Simulation summary

* bond scission of adsorbed CH3C(CH2)CH3 that gives CH3C(CH2)CH2* and H* on ruthenium (10-11): r²SCAN+rVV10//rev-vdW-DF2 (remark: the same calculation in rev-vdW-DF2 missed its lab check) activation barrier relative to the adsorbed reactant 0.19 eV, TS energy vs. gas-phase reactant -1.69 eV